Task: estimate the r2SCAN+rVV10 result for SiF2 adsorbed on a free monolayer of MoS2 (coverage 0.72 per nm², intact) (remark: not checked against measurements).
Answer: ΔE_ads (negative means binding) -0.36 eV